Formula	Space group	Method	Result
Be₃Cu₂O₄	#166	r2SCAN+U	density 4.56 g/cc; formation energy with respect to competing phases 201 meV atom⁻¹
Y₃As₂Se	#71	r2SCAN+rVV10	shear elastic modulus 58 GPa; modulus of elasticity in tension 141 GPa